Computed values

| formula | symmetry | case | theory | calculated band gap [eV] |
|---|---|---|---|---|
| Mg2ZnSi | Amm2, #38 | (010) face, 7.8 Å film | BLYP | 0.0 |
| MgCoAs | Pnma | (110) surface, 5.0 Å film | PBEsol+DMFT | 0.0 |